DFT-PBE predicts that a sheet of CoCl₂ (+1.2% biaxial strain in its plane) has an electron affinity of 5.9 eV.

PW91 predicts that a sheet of InCl3 has an electron affinity of 4.5 eV.

HSE06@PBE predicts that a sheet of ordered Sn₀.₂₅Ge₀.₇₅Se (-0.8% biaxial strain in its plane) (remark: doubtful) has an electron affinity of 3.2 eV.

DFT (r2SCAN) predicts that a sheet of TiPtS2Se2 (on the lattice of SnPtS2Se2) (remark: doubtful) has an electron affinity of 5.3 eV.

PW91 gives a sheet of ordered W₀.₇₅Mo₀.₂₅Se₂ an electron affinity of 3.8 eV.

LAK predicts that a sheet of Zr₂SnPtS₈ has an electron affinity of 5.3 eV.

DFT (r2SCAN) gives a sheet of HfSe₂ an electron affinity of 4.9 eV.

DFT-PBEsol gives a sheet of BiSb3Se2Te4 (+1% uniaxial strain along a shortest lattice vector) an electron affinity of 4.5 eV.

DFT-PBE gives a sheet of GaS (remark: doubtful) an electron affinity of 3.9 eV.

DFT-PBE gives a sheet of AgInI2 (+1.6% uniaxial strain along a shortest lattice vector, other dimensions held) an electron affinity of 3.5 eV.

DFT (r2SCAN) predicts that a sheet of LaYGeI₂ (-0.75% biaxial strain in its plane) (remark: doubtful) has an electron affinity of 4.5 eV.

DFT (r2SCAN) gives a sheet of ordered CdS₀.₅Se₀.₅ (remark: doubtful) an electron affinity of 4.6 eV.

DFT-PBE predicts that a sheet of ZnCl₂ has an electron affinity of 3.1 eV.

DFT-PBE predicts that a sheet of ScTeCl (on the lattice of GaTeCl) has an electron affinity of 5.2 eV.

DFT-PBE predicts that a sheet of Bi₅SbS₉ (+2% biaxial strain in its plane) has an electron affinity of 5.5 eV.

DFT-PBE gives a sheet of ZrSe₂ (-1.2% uniaxial strain along a shortest lattice vector) an electron affinity of 5.2 eV.